First-principles data

OH-terminated α-cristobalite SiO₂(101) with 4.9 single Si-OH groups per nm², band of the O-H stretch of weakly hydrogen-bonded OH bonded to Si (the higher in wavenumber of 2 such; 3 modes per cell) at the reacting site before the step Al-O-H* + HfCl4 → Al-O-HfCl3* + HCl (earlier: AlMe3 monomer binds at O-H and loses Me as CH4, then H2O replaces the grafted group's Me with OH, releasing CH4 (twice)), slab model with a cell area of 1.6 nm² | r2SCAN+rVV10 (remark: such values missed their lab check in r2SCAN+rVV10; rough for a hydrogen-bonded group) | anharmonicity-corrected wavenumber (Morse model): 3582 cm^-1